Computed values

formula, space group, theory, atomic volume [Å^3/atom]
BaSrTiSnO6, I-4, DFT-PBEsol, 12.9